Computed values

With r2SCAN+rVV10, we obtain for Cu2KSiSe4 [#121] (remark: the magnetic order is undecided) a maximum local magnetic moment of 0.09 μ_B, a magnetisation μ_0M of 0.03 T, an unsigned degree of spin polarisation at E_F of 0.00 % and an E(lowest non-FM order) − E(FM) of 2 meV per magnetic atom.

Calculations on NiCoSi [#62] with DFT (r2SCAN) (remark: the magnetic order is undecided) yield a maximum local magnetic moment of 1.20 μ_B, a magnetisation μ_0M of 0.00 T, an unsigned degree of spin polarisation at E_F of 0.00 % and an E(lowest non-FM order) − E(FM) of -2 meV per magnetic atom.

Calculations on SnCr7Al7TlSb8O48 [#5] with r2SCAN+U (remark: the magnetic order is undecided) yield a maximum local magnetic moment of 1.76 μ_B.

Calculations on Ta3Ni5O12 [#148] with DFT (r2SCAN) (remark: the magnetic order is undecided) yield a maximum local magnetic moment of 1.60 μ_B, a magnetisation μ_0M of 0.49 T, an unsigned degree of spin polarisation at E_F of 100 % and an E(lowest non-FM order) − E(FM) of 1 meV per magnetic atom.

With r2SCAN+rVV10, we obtain for cobalt(II) telluride [#129] a maximum local magnetic moment of 1.57 μ_B, a magnetisation μ_0M of 0.00 T, an unsigned degree of spin polarisation at E_F of 0.00 % and an E(lowest non-FM order) − E(FM) of -23.4 meV per magnetic atom.

Calculations on niobium iron antimonide [#62] with DFT (r2SCAN) yield a maximum local magnetic moment of 2.09 μ_B, a magnetisation μ_0M of 0.00 T, an unsigned degree of spin polarisation at E_F of 0.00 % and an E(lowest non-FM order) − E(FM) of -53 meV per magnetic atom.

With r2SCAN+rVV10, we obtain for GdAG garnet (remark: the magnetic order is undecided) a maximum local magnetic moment of 6.87 μ_B, a magnetisation μ_0M of 0.00 T and an E(lowest non-FM order) − E(FM) of -1 meV per magnetic atom.

With DFT (r2SCAN), we obtain for AlY9 [#65] a maximum local magnetic moment of 0.29 μ_B, a magnetisation μ_0M of 0.00 T, an unsigned degree of spin polarisation at E_F of 0.00 % and an E(lowest non-FM order) − E(FM) of -8 meV per magnetic atom.

Calculations on SnZr2 [#62] with DFT (r2SCAN) yield a maximum local magnetic moment of 0.44 μ_B, a magnetisation μ_0M of 0.14 T, an unsigned degree of spin polarisation at E_F of 14 % and an E(lowest non-FM order) − E(FM) of 7 meV per magnetic atom.

Calculations on TaMn2Se6 [#12] with r2SCAN+rVV10 yield a maximum local magnetic moment of 3.50 μ_B, a magnetisation μ_0M of 0.40 T, an unsigned degree of spin polarisation at E_F of 77 % and an E(lowest non-FM order) − E(FM) of 19 meV per magnetic atom.

With DFT (r2SCAN), we obtain for Ir4K12O17 [#25] (remark: the magnetic order is undecided) a maximum local magnetic moment of 0.66 μ_B, a magnetisation μ_0M of 0.08 T and an E(lowest non-FM order) − E(FM) of -3 meV per magnetic atom.

Calculations on Sc2YCaSiAs [#129] with DFT (r2SCAN) (remark: the magnetic order is undecided) yield a maximum local magnetic moment of 0.36 μ_B, a magnetisation μ_0M of 0.13 T, an unsigned degree of spin polarisation at E_F of 31 % and an E(lowest non-FM order) − E(FM) of 0.0 meV per magnetic atom.

With PBE0, we obtain for NaMn2FeO6 [Pnma] a maximum local magnetic moment of 3.98 μ_B, a magnetisation μ_0M of 0.12 T and an E(lowest non-FM order) − E(FM) of -46 meV per magnetic atom.

With DFT (r2SCAN), we obtain for GeV2O4 [#227] a maximum local magnetic moment of 2.07 μ_B, a magnetisation μ_0M of 0.00 T and an E(lowest non-FM order) − E(FM) of -339 meV per magnetic atom.

With DFT (r2SCAN), we obtain for GdYSc3GaO12 [#1] (remark: the magnetic order is undecided) a maximum local magnetic moment of 6.85 μ_B, a magnetisation μ_0M of 0.40 T and an E(lowest non-FM order) − E(FM) of -1 meV per magnetic atom.

Calculations on Ce2Si3 [#44] with DFT (r2SCAN) yield a maximum local magnetic moment of 0.94 μ_B, a magnetisation μ_0M of 0.00 T, an unsigned degree of spin polarisation at E_F of 0.00 % and an E(lowest non-FM order) − E(FM) of -10 meV per magnetic atom.